DFT results

crystal, space group, system, method, remark, energy relative to the unstrained cell [meV/atom], "uniaxial stress, positive in tension [GPa]"
Na3SbS4, I-43m, -1% uniaxial strain along [111], rev-vdW-DF2, doubtful: the differences between the cells may be largely numerical noise or rounding, -0.036, -0.573